Mg2Sn3 in R-3m, no. 166, same cell size and shape as Mg2In3 by PET-OMat-S (machine-learned potential) -> lowest ω_opt(Γ) (< 0 if imaginary) 16.19 cm-1
α′-Ag3In by PBEsol -> lowest ω_opt(Γ) (< 0 if imaginary) 97.31 cm-1
MgCdHg2Se4 in I-42m, no. 121 by PBEsol -> lowest ω_opt(Γ) (< 0 if imaginary) 23.30 cm-1
RhSn2 in Fm-3m, no. 225, biaxially strained by -2% in the (001) plane by PET-MAD-S 1.6 (machine-learned potential) -> lowest ω_opt(Γ) (< 0 if imaginary) 136.5 cm-1
Nb5V in Cmmm, no. 65 by PBEsol -> lowest ω_opt(Γ) (< 0 if imaginary) 119.3 cm-1
cubic calcium metagermanate perovskite in Pm-3m, no. 221 by PBEsol -> lowest ω_opt(Γ) (< 0 if imaginary) 110.2 cm-1
Ba2PtAu in Amm2, no. 38, at 6 gigapascals by PBEsol -> lowest ω_opt(Γ) (< 0 if imaginary) 56.78 cm-1
Ca2CdIBr5 in Cm, +1.2% uniaxial strain along [010] by PET-OMAD-S+D3(BJ) (machine-learned potential) -> lowest ω_opt(Γ) (< 0 if imaginary) 30.30 cm-1